{"formula": "MnWN2", "sg": "Pbcm, #57", "xc": "r2SCAN", "lead of the lowest order, collinear or not, over parallel spins [meV per magnetic atom]": 294}
{"formula": "Cd3SeS2", "sg": "Cmc21", "xc": "r2SCAN", "shear modulus [GPa]": 16, "Young's modulus [GPa]": 44}
{"formula": "CuIn2AsTe2", "sg": "I-4m2, #119", "xc": "r2SCAN", "shear modulus [GPa]": 24, "Young's modulus [GPa]": 62}
{"formula": "Sr16MgCo7Nb8O48", "sg": "R-3, #148", "xc": "r2SCAN+U", "remark": "the magnetic order is undecided", "largest atomic moment [μB]": 0.98, "magnetisation [T]": 0.01, "lead of parallel spins over the best other order [meV per magnetic atom]": 0.0}
{"formula": "Ag3BiSe2S2", "sg": "C2, #5", "xc": "r2SCAN+rVV10", "net magnetic moment [μB/atom]": 0.0}
{"formula": "trithiazyl trifluoride (N3S3F3)", "sg": "R-3, #148", "xc": "HSE06+D3", "formation energy [eV/atom]": -0.3}
{"formula": "KNb4O6", "sg": "P4/mmm, #123", "xc": "r2SCAN", "bulk modulus [GPa]": 196}
{"formula": "wadsleyite-type manganese orthogermanate", "xc": "r2SCAN", "elongation of the equilibrium shape": 1.1, "flatness of the equilibrium shape": 1.05, "share of the equilibrium shape on its main form of face [%]": 47, "formation energy of a 5 nm particle [eV per atom]": -1.826}
{"formula": "InSb2Te", "sg": "P4/mmm, #123", "case": "(001) slab", "xc": "r2SCAN+rVV10", "surface energy [J/m2]": 0.5}
{"formula": "barium zincate (BaZnO2)", "sg": "P3121, #152", "case": "(01-12) slab", "xc": "r2SCAN", "surface energy [J/m2]": 0.8}
{"formula": "indium phosphide (InP)", "case": "Co_i defect", "xc": "r2SCAN+rVV10", "volume that one added Co atom takes up [Å³]": 15.0, "change of the cell's net moment with one Co atom added [μB]": 1.15}
{"formula": "Sr3Au4Ga4", "sg": "Immm, #71", "case": "(107) slab", "xc": "r2SCAN", "surface energy [J/m2]": 0.8}
{"formula": "Ni13Ga9", "sg": "C2/m", "xc": "r2SCAN", "net magnetic moment [μB/atom]": 0.0}
{"formula": "Ba16Sc7VMo8O48", "sg": "I4/mmm, #139", "xc": "r2SCAN+U", "shear modulus [GPa]": 93, "Young's modulus [GPa]": 233}
{"formula": "AlTa3N4", "sg": "Pm-3m, #221", "xc": "r2SCAN", "net magnetic moment [μB/atom]": 0.0}
{"formula": "LuZnFeO4", "sg": "R3m", "xc": "HSE06", "formation energy [eV/atom]": -2.4}
{"formula": "Ba7SrZn16O24", "sg": "Fmmm, #69", "case": "(100) slab", "xc": "r2SCAN", "surface energy [J/m2]": 0.8}
{"formula": "Fe2Rh5Ge", "sg": "Pbam", "xc": "r2SCAN", "volume [Å³/atom]": 14}
{"formula": "RaBa5Ta36O96", "sg": "C2, #5", "xc": "r2SCAN", "net magnetic moment [μB/atom]": 0.0}
{"formula": "PuSb3", "sg": "C2/m, #12", "case": "(310) slab", "xc": "r2SCAN", "surface energy [J/m2]": 0.4}
{"formula": "HoY3", "sg": "P63/mmc, #194", "case": "(10-10) slab", "xc": "r2SCAN", "surface energy [J/m2]": 1.1}
{"formula": "SrZn2Sb2", "sg": "P-3m1, #164", "case": "(0001) slab", "xc": "r2SCAN+rVV10", "surface energy [J/m2]": 0.5}
{"formula": "Pd8Zn2Sb", "sg": "C2/m", "xc": "r2SCAN", "density [g/cm³]": 11.01, "energy above competing phases [meV/atom]": 26, "cohesive energy [eV/atom]": 3.88, "states at Fermi level [per eV per atom]": 0.34}
{"formula": "K2TiTe3O12", "sg": "R-3m, #166", "xc": "r2SCAN", "volume [Å³/atom]": 14}
{"formula": "Cs3RbEu4Mo8O32", "sg": "C2", "xc": "r2SCAN", "shear modulus [GPa]": 10, "Young's modulus [GPa]": 28}
{"formula": "Pb4SnS5", "sg": "I4/mmm, #139", "xc": "r2SCAN+rVV10", "density [g/cm³]": 7.12, "energy above competing phases [meV/atom]": 22, "cohesive energy [eV/atom]": 3.75}
{"formula": "Bi4MgTe7", "sg": "P-3m1, #164", "xc": "HSE06+D3", "calculated band gap [eV]": 0.8}
{"formula": "Ag2SiS3", "sg": "Cmc21, #36", "xc": "HSE06", "calculated least direct gap [eV]": 2.82, "calculated band gap with spin-orbit coupling [eV]": 2.31}
{"formula": "KSmTe2", "sg": "R-3m, #166", "xc": "r2SCAN+rVV10", "formation energy [eV/atom]": -1.7}
{"formula": "Hf3ZnN", "sg": "Cmcm, #63", "case": "face: (0 1 0)", "xc": "r2SCAN", "surface energy of the lowest termination of (010) [J/m²]": 1.99, "work function of the lowest termination of (010) [eV]": 4.09}
{"formula": "NaInTe2", "sg": "I4/mcm, #140", "xc": "HSE06", "calculated band gap [eV]": 1.3}
{"formula": "Cu2CdGeTe2Se2", "sg": "C2, #5", "xc": "r2SCAN", "electronic permittivity by r2SCAN": 13.68}